Computed values

1. amorphous SiO2 surface with an OH density of 4.1 nm⁻², reaction O-H* + Cu(hfac)2 → O-Cu(hfac)* + Hhfac (Cu(hfac)2 = bis(hexafluoroacetylacetonato)copper) at a full inhibitor layer of (dimethylamino)trimethylsilane (bound by SiMe3(NMe2) + H* → SiC3H9* + C2H7N; 2.8 per nm²), less one molecule per cell,, 1.45 nm² cell, gas at 10 Pa: transition-state theory on rev-vdW-DF2//r2SCAN+rVV10 (remark: not checked against measurements; an unconfirmed saddle; one patch of a glass that a learned potential made; the slab has a lower form; with estimated vibrations) log10 of the net rate per site in s⁻¹ at 150 °C, ignoring competing reactions -9.0, log10 of the net rate per site in s⁻¹ at 250 °C, ignoring competing reactions -7.8, log10 of the net rate per site in s⁻¹ at 350 °C, ignoring competing reactions -6.9
2. a-HfO2:OH (6.7 per nm²) with Ru(chd)(CO)2* from the Ru(chd)(CO)3 → Ru(chd)(CO)2* + CO step, H2 adsorbed, 1.19 nm² cell: r2SCAN+rVV10 (remark: one patch of a glass that a learned potential made) supercell dipole moment change due to adsorption, positive when the positive end points to the vacuum -0.02 e Å, ZPVE contribution to the adsorption energy 0.06 eV, entropy change upon adsorption within the harmonic approximation, T = 250 °C, p = 1 bar -78 J/(mol K)
3. bare TiN(100) surface, reaction RuCpEt(CO)2 → Ru(C5H5)Et(CO)* + CO* (RuCpEt(CO)2 = dicarbonyl(cyclopentadienyl)(ethyl)ruthenium), 1.16 nm² cell, gas at 10 Pa: transition-state theory on rev-vdW-DF2//r2SCAN+rVV10 (remark: this method missed its lab check on sticking probabilities; with estimated vibrations) log10 of the rate constant from the adsorbed state in s⁻¹ at 250 °C 3.2
4. clean ruthenium (0001) surface, reaction [C6H15O3Si]* + Ru(PhEt)(Et-chd) → [C6H15O3Si]Ru(PhEt)* + Et-chd (Ru(PhEt)(Et-chd) = (1-ethyl-1,4-cyclohexadiene)(ethylbenzene)ruthenium) at a full inhibitor layer of trimethoxy(propyl)silane (bound by Si(nPr)(OMe)3 → SiC6H15O3* + ½ H2; 1.9 per nm²), 1.57 nm² cell, gas at 10 Pa: transition-state theory on optB88-vdW//r2SCAN+rVV10 (remark: not checked against measurements; a spectator ligand has slipped on or left its metal; from a constrained structure, not a true saddle; the products lie above the transition state; with estimated vibrations) log10 of the net rate per site in s⁻¹ at 150 °C, ignoring competing reactions -19.1, log10 of the net rate per site in s⁻¹ at 250 °C, ignoring competing reactions -14.7, log10 of the net rate per site in s⁻¹ at 350 °C, ignoring competing reactions -11.7
5. amorphous Al2O3 with 7.2 × 10¹⁴ F atoms/cm², reaction Ru(tmm)(CO)3 → Ru(tmm)(CO)2* + CO (Ru(tmm)(CO)3 = tricarbonyl(trimethylenemethane)ruthenium) at a full inhibitor layer of aniline (bound by aniline → aniline*; 0.9 per nm²), 1.11 nm² cell: rev-vdW-DF2//r2SCAN+rVV10 (remark: not checked against measurements; one patch of a glass that a learned potential made; the slab has a lower form) reaction energy to the adsorbed products, relative to the separated reactants 1.00 eV, energy of the separated products relative to the separated reactants 1.20 eV
6. bare Cu(111), (2,4-dimethylpentadienyl)(ethylcyclopentadienyl)ruthenium adsorbed on a full inhibitor layer of acetic acid (bound by AcOH → C2H3O2* + ½ H2; 6.7 per nm²), less one molecule per cell,, 1.48 nm² cell: optB88-vdW//r2SCAN+rVV10 (remark: not checked against measurements) adsorption energy for molecular (undissociated) adsorption, negative if favourable -0.90 eV
7. bare W(110), tricarbonyl(trimethylenemethane)ruthenium adsorbed on a full inhibitor layer of aniline (bound by aniline → C6H6N* + ½ H2; 2.7 per nm²), less one molecule per cell,, 1.48 nm² cell, gas at 10 Pa: transition-state theory on optB88-vdW//r2SCAN+rVV10 (remark: not checked against measurements; with estimated vibrations) log10 of the equilibrium site occupancy (fraction of sites) by the intact molecule at 250 °C, neglecting reactions 0.0
8. amorphous Si3N4 with 4.3 NH2 and 4.3 NH per nm², carrying the product of CoCp(CO)2 → Co(C5H5)(CO)* + CO, reaction Co(C5H5)(CO)* + H2 → CoH(CO)* + CpH, 1.16 nm² cell: HSE06-D3(BJ)//r2SCAN+rVV10 (remark: not checked against measurements; a spin crossing wasn't calculated; its edge-sharing tetrahedra may be unusually reactive; one patch of a glass that a learned potential made; the precursor's own reaction is doubtful; the reference surface relaxed to a lower form; the slab has a lower form) apparent barrier (transition state vs. separated reactants) 0.99 eV
9. bare TaN(100) (cubic, distorted), reaction MoO2(acac)2 → C10H13MoO6* + H* (by C-H scission, with the H going to the surface's N; MoO2(acac)2 = bis(acetylacetonato)dioxomolybdenum), 1.54 nm² cell: optB88-vdW//r2SCAN+rVV10 (remark: r2SCAN+rVV10 missed its lab check on barriers; a structure isn't fully relaxed; crowded by its periodic images; its electronic state is in doubt; other bonds change too; the ideal slab's distortion is peculiar to this cell) apparent barrier (transition state vs. separated reactants) -6.39 eV
10. bare Mo(110), MoF6 adsorbed on a full inhibitor layer of acetylacetone (enol) (bound by Hacac → C5H7O2* + ½ H2; 3.3 per nm²), 1.54 nm² cell: transition-state theory on optB88-vdW//r2SCAN+rVV10 (remark: not checked against measurements; each molecule is taken to wait as the bound ion; the adsorbed precursor is ionized, so this holds only at about one per cell; with estimated vibrations) Arrhenius E_des for intact molecular desorption at 400 °C 1.44 eV, log10(k_des/s⁻¹) for molecular desorption at 250 °C 1.4, log10(k_des/s⁻¹) for molecular desorption at 400 °C 4.5, log10(k_des/s⁻¹) for molecular desorption at 550 °C 6.5
11. amorphous WO3, OH coverage 4.1 nm⁻² (native WOx model), reaction Mo(NMe2)4 → Mo(NMe2)3* + NMe2* (Mo(NMe2)4 = tetrakis(dimethylamido)molybdenum), 1.46 nm² cell: optB88-vdW//r2SCAN+rVV10 (remark: not checked against measurements; one patch of a glass that a learned potential made) reaction energy to the adsorbed products, relative to the separated reactants -2.23 eV
12. clean iridium (111) surface, reaction RuCp2 → C10H9Ru* + H* (by C-H scission; RuCp2 = bis(cyclopentadienyl)ruthenium), 1.02 nm² cell, gas at 10 Pa: transition-state theory on r2SCAN+rVV10 (remark: this method missed its lab check on sticking probabilities; a higher saddle may lie on the way) log10 of the rate constant of the reverse reaction in s⁻¹ at 250 °C 0.9, base-10 logarithm of the reactive sticking coefficient, 250 °C 0.0
13. wurtzite CoO(0001) with 5.7 bridging OH per nm² (a model of cobalt's native oxide), reaction HfCl4 → HfCl3* + Cl* at a full inhibitor layer of butylphosphonic acid (bound by BuPO3H2 → PC4H10O3* + H*; 2.8 per nm²), less one molecule per cell,, 1.40 nm² cell: rev-vdW-DF2//r2SCAN+rVV10 (remark: not checked against measurements; in the adsorbed product the ligand only bridges to the surface; this method nearly closes the oxide's gap) reaction energy to the adsorbed products, relative to the separated reactants -2.50 eV
14. hydroxylated (0001) surface of wurtzite ZnO with 5.6 bridging OH groups per nm², reaction [C4H9S]* + HfCl4 → Cl* + [C4H9S]HfCl3* at a full inhibitor layer of butanethiol (bound by BuSH + OH* → C4H9S* + H2O; 5.5 per nm²), 1.44 nm² cell, gas at 10 Pa: transition-state theory on rev-vdW-DF2//r2SCAN+rVV10 (remark: not checked against measurements; from a constrained structure, not a true saddle; the polar slab has an unscreened field; the top may be a constrained point on the way into the layer; the top of the way in, as none of the reaction's own was located; with estimated vibrations) Arrhenius activation energy for reaction from the adsorbed state (250 °C) 2.49 eV, log10 of the rate constant from the adsorbed state in s⁻¹ at 250 °C -12.3, log10(r_fwd / s⁻¹) per site at 250 °C, reverse reaction neglected -23.0